First-principles data

[HSE06 hybrid DFT] Ta2AuAl(110) (#99), 4.0 Å film (remark: doubtful): work function = 4.6 eV
[DFT (PBEsol)] beta′-MoO3 (P21/c), Zr substituting for Mo (site 2 of 2), 1 in 8 (remark: doubtful): substitution energy = 0.0 eV
[r2SCAN meta-GGA] Ti4IrCu(110) (#123), 4.2 Å film: surface energy = 2.1 J/m2
[GAM] Sn4S3Se2Te3 (#156): density of states within about 0.4 eV of the Fermi level = 0.256 states/eV per atom
[AM05] RuB2 (Pmmn), In substituting for Ru, 1 in 8 (remark: doubtful: it includes the strain energy of another functional's geometry): substitution energy = 5.2 eV
[DFT-LDA] BaCdTiSe4 (#11) (remark: doubtful: it includes the strain energy of another functional's geometry): formation energy = -1.1 eV/atom
[DFT (PBEsol)] Mn3Al9Si (P63/mmc), Ag substituting for Mn, 1 in 6 (remark: doubtful: the moment doesn't fit the electron count, so bands are partly filled on this k-mesh): net spin moment of the cell = 3.405 μB, largest spin moment on one atom = 0.873 μB
[DFT (PBEsol)] Fe2CoPt(100) (#119), 5.4 Å film: density of states within about 0.2 eV of the Fermi level = 1.124 states/eV per atom, spin polarisation near the Fermi level = -63.71 %, largest spin moment on one atom = 2.994 μB
[r2SCAN meta-GGA] Y2Cu6Al (#164), Sc-for-Y substitution, 1 in 6: substitution energy = 0.1 eV
[r2SCAN meta-GGA] Ta2MoWIr6Co6 (#44): lattice constant a = 5.395 Å, lattice constant b = 8.558 Å, lattice constant c = 9.173 Å
[SevenNet-l3i5 (machine-learned potential)] ZnAl2O4 spinel (Fd-3m), Nb substituting for Zn, 1 in 8: substitution energy = 3.4 eV
[DFT (PBEsol)] Be2SnGeP4(100) (#82), 5.3 Å film (remark: doubtful: the cells may differ in a second way, such as a distortion that only some of them made, so their differences needn't come from the stated change): surface energy = 0.9 J/m2
[r2SCAN meta-GGA] Ge2Si2C (Imm2): density of states within about 0.2 eV of the Fermi level = 0.069 states/eV per atom
[HSE06 hybrid DFT] Ru6Al5P (#12), Zn-for-Al substitution (site 2 of 3), 1 in 10 (remark: doubtful: it includes the strain energy of another functional's geometry): substitution energy = 2.1 eV
[BLYP] Zn4O3S(100) (#121), 11.9 Å film: calculated band gap = 0.3 eV
[DFT (PBEsol)] LiLa2FeO6 (#148), Bi-for-Fe substitution, 1 in 4 (remark: not the ground state): substitution energy = 2.6 eV
[HSE06 hybrid DFT] Sc6CN2(100) (#12), 13.7 Å film: work function = 2.5 eV
[DFT (PBEsol)] Y3PdZn3Ge2(10-10) (#189), 5.9 Å film: surface energy = 1.5 J/m2
[r2SCAN meta-GGA] Hf2ZrCN2 (C2/m), O substituting for N, 1 in 10: lattice constant a = 5.611 Å, lattice constant b = 9.765 Å, lattice constant c = 3.241 Å, mean distance from the doped site to its 6 nearest neighbours = 2.367 Å, change in volume per atom = 0.122 %
[r2SCAN+SOC] Hf6VAs2(10-10) (#189), 6.4 Å film: work function = 3.8 eV
[r2SCAN meta-GGA] Ca3PBrCl2 (#123): hole mass (harmonic mean over directions) = 0.471 m_e, shear modulus (Hill average) = 28.79 GPa, Young's modulus (Hill average) = 70.48 GPa, energy of mixing from Ca3PBr3 and Ca3PCl3 in the Pm-3m structure = 4.309 meV/atom, Poisson's ratio (Hill average) = 0.224, longitudinal speed of sound in a polycrystal = 5.541 km/s
[r2SCAN meta-GGA] CuSn2S4 (#141), Zn-for-Cu substitution, 1 in 4: density of states within about 0.4 eV of the Fermi level = 0.390 states/eV per atom
[HSE12s] TiNbWN3 (#174): density of states within about 0.4 eV of the Fermi level = 0.046 states/eV per atom
[r2SCAN+rVV10] TiRuRhAl (F-43m), (110) surface, 6.4 Å film: density of states within about 0.2 eV of the Fermi level = 0.615 states/eV per atom
[DFT (PBEsol)] Pd5Ni4 (#71), Cu-for-Ni substitution, 25% Cu: lattice constant a = 2.679 Å, lattice constant b = 8.032 Å, lattice constant c = 10.84 Å, mean distance from the doped site to its 12 nearest neighbours = 2.625 Å, change in volume per atom = 0.701 %
[DFT (PBEsol)] CdSnWO6 (#102), neutral O vacancy (3-fold site), 36-atom cell, from the pure elements: formation energy = 3.1 eV
[r2SCAN meta-GGA] PdNi2Si2 (P4/mbm), neutral Si vacancy, 30-atom cell, from the pure elements: formation energy = 1.3 eV
[HSEsol] InAl4PSb4(100) (#82), 14.4 Å film: calculated band gap = 0.9 eV
[DFT (PBEsol)] FeCoNi (Pnma), (001) surface, 3.7 Å film: net magnetic moment = 1.9 μB/atom
[HSEsol] TiRh3(111) (#221), 11.0 Å film: density of states within about 0.2 eV of the Fermi level = 0.628 states/eV per atom
[rVV10] Re2S3Te (#2), Cl-for-S substitution (site 2 of 3), 1 in 18: net spin moment of the cell = 1 μB, largest spin moment on one atom = 0.498 μB
[r2SCAN meta-GGA] Tl2GeF6(11-20) (#164), 5.8 Å film: ionization energy = 7.7 eV